First-principles data

HSE06-D3(BJ)//r2SCAN+rVV10 run on a-SiO₂ with a surface OH coverage of 4.1 per nm², MoO2Cl2 adsorbed on a full inhibitor layer of butanoic acid (bound by nPrCOOH + OH* → C4H7O2* + H2O; 3.4 per nm²), less one molecule per cell,, lateral cell area: 1.45 nm² (remark: not checked against measurements; one patch of a glass that a learned potential made; the slab has a lower form) finished: energy of molecular adsorption, with negative values meaning bound = -0.80 eV
B3LYP-D4/C-PCM run on the first transition state in the aqueous oxidation of the Si-H bond of Si(GeH3)F2-H (a cluster model of SiGe) by peracetic acid, 3 further explicit waters, etchant at 1 mol/L, multistep oxidation; at this point: Si-O forms and H transfer finished: d(Si–H) for the bond to the leaving group = 1.472 Å, absolute value of the imaginary frequency = 395 cm^-1, bond-forming Si–O distance = 2.075 Å, angle between the incoming and leaving groups at the reaction center = 82 degrees
RPBE//PBE0-D3(BJ) run on gas-phase reaction Ru(EtCp)2 → Ru(EtCp) + EtCp (remark: not checked against measurements) finished: ΔH_rxn at 298 K = 484.4 kJ/mol
r2SCAN+rVV10 run on hydroxylated β-Ga₂O₃(010) slab with terminal and bridging OH densities of 5.8 and 5.8 nm⁻², respectively, plus 5.8 adsorbed HCl per nm², lateral cell area of 1.37 nm² (remark: a rebuilt layer, which a real surface needn't reach) finished: mean net atomic charge (Bader) before modification, surface O that gains 1 added H neighbours = -1.29 e, Q_Bader (mean, after modification) of surface O bonded to 1 added H = -1.28 e, initial mean bond distance to back-bonded Ga neighbors, intact bonds, for surface O that takes up 1 added H = 1.922 Å, final mean length of surviving O–Ga back bonds at surface O coordinated by 1 added H = 1.939 Å
HSE06 on r2SCAN geometries run on Mg_i in a-SiBCN:H (8% H), q = +2, EF = Eg/2 above the VBM, average of the lowest-energy sites of all cells (remark: not checked against measurements; the glass is a bond-switching model; the guest binds to a flaw of the glass in some cells; the glass settled further in some cells) finished: solution energy referenced to the isolated Mg atom = -2.58 eV
harmonic transition-state theory on r2SCAN+rVV10//rev-vdW-DF2 run on conversion of NH₃* + O* into NH₂* + OH* on the Si-terminated PtSi(011) slab (bulk cell with b < a < c) (remark: the same calculation in rev-vdW-DF2 missed its lab check on barriers; no saddle, as the path falls straight to the products) finished: log10 of the reverse reaction rate per site in s⁻¹ at unit coverages and 300 °C = 1.5
detailed balance with unit sticking on optB88-vdW//rev-vdW-DF2 run on CH₃OH adsorbate on Mo₃Si(110), Si-terminated (remark: the same calculation in rev-vdW-DF2 missed its lab check on binding energies) finished: log10(kd/s⁻¹) for desorption at 200 °C = 8.9, log10(kd/s⁻¹) for desorption at 300 °C = 10.2, log10(kd/s⁻¹) for desorption at 400 °C = 11.0
HSE06 run on Si₂N₂O (space group Cmc2₁), B–H defect pair (B_Si–Hᵢ), charge -1, spin 1/2, about C1 symmetry, nucleus: Si with 1 O at 1.63 Å and 3 N at 1.72 to 1.73 Å, 2.84 Å from the atom with the most spin (remark: this charge is never the stable one; the isotropic part lacks core polarization) finished: smallest-magnitude principal value of the ²⁹Si hyperfine tensor = -1.27 MHz, ²⁹Si principal hyperfine coupling constant (intermediate in magnitude) = -1.33 MHz, silicon-29 hyperfine interaction along the principal axis of strongest coupling = -2.85 MHz
DD-r2SCAN run on beta-Si₃N₄ (space group P6₃/m), Ta-on-Si substitution, total magnetic moment 0 μB for q = -1 and 1 μB for q = -2 (remark: the spin is unsure; such values missed their lab check) finished: relaxation energy in charge state -1, from the equilibrium geometry of charge state -2 = 0.81 eV, dimensionless Huang–Rhys coupling constant S for the defect relaxing in charge state -1 from its charge -2 geometry = 17, effective vibrational quantum ħΩ at charge -1 along the generalized coordinate Q between charge states -1 and -2 = 38 meV, relaxation energy in charge state -2, from the equilibrium geometry of charge state -1 = 0.78 eV, dimensionless Huang–Rhys coupling constant S for the defect relaxing in charge state -2 from its charge -1 geometry = 16, effective vibrational quantum ħΩ at charge -2 along the generalized coordinate Q between charge states -1 and -2 = 39 meV
RPBE//rev-vdW-DF2 run on reaction Al(C2H5)2(dmap)* → Al(C2H5)(dmap)* + C2H5* on Al/Ni-terminated NiAl(110), dmap: 1-dimethylamino-2-propoxide finished: transition-state energy relative to the gas-phase reactant = 0.61 eV
BEEF-vdW on rescaled rev-vdW-DF2 geometries run on one Sb atom filling a single Co vacancy 0.9 Å beneath the Co/Si-terminated (100) facet of CoSi, structural relaxation displaces antimony from the site (remark: the same calculation in rev-vdW-DF2 missed its lab check on pure metals; the clean slab may be magnetic) finished: substitution energy of Sb for Co (Sb referenced to gas-phase SbH₃ minus 3/2 H₂, Co to ferromagnetic bulk Co) = -1.02 eV
r2SCAN run on Ca and Ge co-doped wurtzite GaN (8.33% and 8.33% of cation sites, respectively), no applied stress, one SQS realization with cell contents Ga₄₀Ca₄Ge₄N₄₈ (remark: not checked against measurements) finished: stiffened longitudinal acoustic velocity along c = 7.68 km/s
r2SCAN-D4//ωB97X-D3(BJ) run on abstraction reaction VCl₄ + H → VCl₃ + HCl in the gas phase (remark: the same calculation in ωB97M-V missed its lab check on activation energies) finished: TS enthalpy relative to isolated reactants (triplet surface, T = 298 K) = -12.5 kJ/mol
r2SCAN run on amorphous InGaZnO4, Ga atom (bonded to 4 O; 3.74 Å from the defect) at an O vacancy (charge 0; the missing O was bonded to 3 In and 1 Zn; nearest metals In at 1.7 Å, Zn at 1.7 Å, In at 2.3 Å, In at 2.6 Å and Ga at 3.6 Å) (remark: not checked against measurements; a learned potential made the glass; with the core hole its sign may differ) finished: initial-state Ga 1s core-level shift (CLS) from the mean Ga binding energy in the defect-free film = 0.35 eV, Ga 1s binding energy shift in the initial-state approximation, relative to the same atom without the defect = -0.03 eV
HSE06 run on rutile GeO₂ (space group P4₂/mnm), As–vacancy defect pair (As_Ge–V_O), lowest-energy structure taken separately for each charge (remark: the pair may not be bound; not checked against measurements) finished: shift of the defect formation energy on -1.5% hydrostatic volume change, q = +3, Fermi level pinned at the valence band maximum = 111 meV, shift of the defect formation energy on +1.5% hydrostatic volume change, q = +3, Fermi level pinned at the valence band maximum = -133 meV, strain-induced shift in formation energy under -2% in-plane biaxial strain on (001), q = +3, EF = E_VBM = 135 meV, strain-induced shift in formation energy under +2% in-plane biaxial strain on (001), q = +3, EF = E_VBM = -368 meV, change in defect formation energy at -1% strain under uniaxial stress along [100], charge state +3, Fermi level at the VBM = 10 meV, change in defect formation energy at +1% strain under uniaxial stress along [100], charge state +3, Fermi level at the VBM = -58 meV
scalar-relativistic MP2 run on an isolated pair of neutral He and Sr atoms, lowest electronic state found, relative to the separate atoms (remark: not checked against measurements) finished: energy relative to the separated atoms at R = 3.5 Å = 0.076 eV, energy relative to the separated atoms at R = 3.75 Å = 0.045 eV